First-principles data

| crystal | symmetry | method | remark | energy of mixing from Ti2O3 and In2O3 in the R-3c structure [meV/atom] |
|---|---|---|---|---|
| titanium indium oxide (TiIn3O6) | R3 | DFT-r2SCAN | doubtful: it includes the strain energy of another functional's geometry | 57.34 |